Simulation summary

## rhombohedral SrCu4P2 (strontium copper phosphide) (R-3m)
MACE-MPA-0 (machine-learned potential) results
shear modulus (Hill average): 30.22 GPa
Young's modulus (Hill average): 81.05 GPa
elastic constant C11: 160.7 GPa
elastic constant C12: 81.82 GPa
elastic constant C13: 41.83 GPa
elastic constant C33: 128.1 GPa

## cubic VSi (vanadium silicide) (P2_13)
vdW-DF-C09 results
volume: 13.1 Å³ per atom

## rhombohedral Sc3AlN4 (scandium aluminum nitride) (R-3m), +2% (0001) biaxial strain
vdW-DF-cx results
theoretical smallest direct gap: 1.465 eV

## B2NP (Pmc21), -1.2% biaxial strain in the (100) plane
GAM results
energy relative to the unstrained cell: 5.222 meV/atom
mean in-plane stress, positive in tension: -7.728 GPa

## tetragonal CsRbLi2Se2 (cesium rubidium lithium selenide) (P4mm)
DFT-LDA results
theoretical band gap: 2.44 eV

## LaRh2B2O (I4/mmm), +1.5% shear strain between [110] and [001]
DFT (r2SCAN) results
remark: without LO-TO splitting
highest zone-center phonon frequency: 605 cm⁻¹

## orthorhombic WInO4 (tungsten indium oxide) (Cmmm)
vdW-DF-cx results
remark: without LO-TO splitting
highest zone-center phonon frequency: 782 cm⁻¹

## tetragonal intermetallic MgAgZn2 (P4/mmm)
DFT-LDA results
theoretical band gap: 0.00 eV